Computed values

rev-vdW-DF2 predicts that an ordered monolayer of the phosphonic acid C7H9O3P (R-PO(OH)2 → RPO3H* + ½ H2, R = benzyl) on bare (0001)-oriented cobalt surface (3.81 molecules per nm², 2 per cell) has an average number of bonds to the surface of 3 per molecule and a mean bond length between adsorbate O and surface Co of 2.12 Å.